Calculated properties

When Al6C3N2 (No. 166) is calculated with HSE06, the calculated band gap is 0.37 eV.
When C5H10N2Te2 (No. 15) is calculated with r2SCANh, the calculated band gap is 2.12 eV.